Simulation summary

[DFT-PBE] In1 N4 Sc3 (Cmmm) (remark: doubtful: it includes the strain energy of another functional's geometry): energy relative to the C2/m order with 42% unlike pairs = 2.657 meV/atom
[PET-MAD-S 1.6 (machine-learned potential)] C4 Ta3 W1 (P2/m): energy relative to the C2/m order with 42% unlike pairs = 1.422 meV/atom
[MACE-MPA-0 (machine-learned potential)] Mg3ZnO4 (C2/m), C2/m order with 46% unlike pairs: energy relative to the C2/m order with 42% unlike pairs = -1.902 meV/atom
[DFT-r2SCAN] In1 N4 Y3 (C2/m), C2/m configuration, 46% heteroatomic pairs: energy relative to the C2/m order with 42% unlike pairs = 4.930 meV/atom